We ran rev-vdW-DF2 on Ta(CH3)3Cl2* on Si-terminated TaSi2(10-12) and found that its longest Ta-C bond length in the adsorbate is 2.64 angstrom, its internal Ta-H bond length of the adsorbate is 2.25 angstrom, its internal C-H bond length of the adsorbate is 1.15 angstrom and its longest Ta-Cl bond length in the adsorbate is 2.56 angstrom.

We ran rev-vdW-DF2 on Ta(NH3)Cp(CO) adsorbed on N-terminated ε-TaN(10-11) and found that its longest Ta-C bond length in the adsorbate is 2.48 angstrom, its internal C-O bond length of the adsorbate is 1.35 angstrom and its internal Ta-N bond length of the adsorbate is 2.30 angstrom.